| Compound | Symmetry | Case | Functional | Result |
|---|---|---|---|---|
| BiSbSTe2 | R3m | sheet, 3 layers | PBE+D4 | computed band gap 0.0 eV |
| zinc-blende BeS | F-43m | (110) surface, 5.2 Å film | DFT (r2SCAN) | surface energy 0.7 J/m2 |
| rutile-type iridium dioxide(1 0 0) surface | - | d_slab = 9.0 Å | DFT (PBE) | density of states within about 0.2 eV of the Fermi level 0.693 states/eV per atom |
| Sn3Ge3P7N | P-6 | - | MACE-MPA-0 (machine-learned potential) | bulk modulus 29 GPa |